Within ωB97X-D3(BJ), gaseous VEt4⁺ (triplet, rearranged, cation of: tetraethylvanadium) is found to have a ZPVE of 7.192 eV.

gaseous SbH2(NiPr2)⁻ (doublet, anion of: (diisopropylamido)dihydridoantimony) was studied in ωB97X-D3(BJ) (remark: the ion is at best metastable), where its ZPVE equals 5.582 eV.

gaseous Mg(OH)(hfac)⁻ (doublet, anion of: (hexafluoroacetylacetonato)(hydroxo)magnesium) was studied in ωB97X-D3(BJ), where its ZPVE equals 2.116 eV.

Within ωB97X-D3(BJ), gaseous WF6(thf)⁻ (doublet, in loosely held pieces, anion of: hexafluoro(tetrahydrofuran)tungsten) is found to have a ZPVE of 3.552 eV.

Within ωB97X-D3(BJ), gaseous Fe(chd)(CO)3 (name: tricarbonyl(1,3-cyclohexadiene)iron) is found to have a ZPVE of 4.178 eV.

gaseous Cu(nacnac)(N2)⁺ (doublet, cation of: (N,N'-dimethyl-2,4-pentanediiminato)(dinitrogen)copper) was studied in ωB97X-D3(BJ), where its ZPVE equals 5.480 eV.

Within ωB97X-D3(BJ), gaseous Cu(acac)(C2Me2) (name: (acetylacetonato)(2-butyne)copper) is found to have a ZPVE of 5.441 eV.

Within ωB97X-D3(BJ), gaseous Zn(dmp)2 (name: bis(3-dimethylaminopropyl)zinc) is found to have a ZPVE of 9.183 eV.